DFT results

Formula	Symmetry	System	Method	Result
NdB4	P4/mbm	(100) surface, ending in NdB over B	r2SCAN meta-GGA	work function Φ 3.2 eV
BaMg2Sb2 (barium magnesium antimonide)	P-3m1	(10-10)-oriented surface, terminated by a half layer of Ba over MgSb, from the bulk band edges	HSE06 hybrid DFT	conduction band minimum below the vacuum level 1.8 eV
Nb-Ni-Ru-Sn compound Nb2NiRuSn2	I-42d	gallium on the tin site	r²SCAN with HSE06 band edges	trap level Et − Ev (0/-1) 0.01 eV; trap depth Ec − Et (0/-1) 0.56 eV
α-MoO4Zn(010)	-	terminated by a half layer of O over ZnO (out of Zn2MoO2), Mo, O, a half layer of O and 2 O, from the bulk band edges	HSE06 hybrid DFT	conduction band minimum below the vacuum level 3.6 eV
diamond-cubic C	-	interstitial aluminum (Al_i) diffusion, 3+ charge state	RPA+ on r²SCAN's orbitals	E_mig for diffusion in three dimensions 1.97 eV
Li-La-Bi compound LiLaBi2	P4/nmm	(001)-oriented surface, terminated by 2 Bi over La	r²SCAN+rVV10	work function Φ 5.1 eV
CdP2 (cadmium phosphide)	I4122	sulfur on the phosphorus site, at the chemical potential limit most favorable to the defect	r²SCAN with HSE06 band edges	energy of formation for net charge +1 with the electron chemical potential at the VBM 0.52 eV; energy of formation for net charge 0 with the electron chemical potential at the VBM 1.86 eV; energy of formation for net charge -1 with the electron chemical potential at the VBM 3.60 eV
As3BrHg2	C2/c	sulfur on the bromine site	HSE06 hybrid DFT	trap level Et − Ev (+1/-1) 0.79 eV; trap depth Ec − Et (+1/-1) 0.67 eV